Calculated properties

compound  symmetry  case  functional  remark  result
mercury monobromide  I4/mmm  +2.25% shear, axes [110] and [001]  r²SCAN+D3(BJ)  -  hole mass (harmonic mean over directions) 0.808 m_e; energy relative to the unstrained cell 0.394 meV/atom; shear stress 0.185 GPa
CdO  P42/mnm  -  GLLB-SC  -  hole mass (harmonic mean over directions) 0.376 m_e
Ag3VO4  P-1  +2% biaxial strain in the (001) plane  GGA-PBEsol  doubtful: it relaxed to a cell whose proportions differ from the given one's by over 8%  hole mass (harmonic mean over directions) 1.114 m_e; energy relative to the unstrained cell 1.460 meV/atom; mean in-plane stress, positive in tension 1.030 GPa
bismuth(III) bromide  P6$_{3}$22  (0001) plane strained biaxially by -3%  r²SCAN+D3(BJ)  -  hole mass (harmonic mean over directions) 1.881 m_e; energy relative to the unstrained cell 7.816 meV/atom; mean in-plane stress, positive in tension -1.279 GPa
BaMgSn2O6  P4/mmm  -  r²SCAN  doubtful  hole mass (harmonic mean over directions) 1.526 m_e
Y$_{2}$InN$_{3}$  P$\bar{3}$m1  -  LDA  doubtful  hole mass (harmonic mean over directions) 0.550 m_e
SnSi$_{5}$C$_{6}$  C2  -  GGA-PBE  -  hole mass (harmonic mean over directions) 0.529 m_e
CaZn$_{2}$P$_{2}$  P$\bar{3}$m1  (0001) plane strained biaxially by +1%  PBEsol+D3(BJ)  -  hole mass (harmonic mean over directions) 0.245 m_e; energy relative to the unstrained cell 1.893 meV/atom; mean in-plane stress, positive in tension 1.899 GPa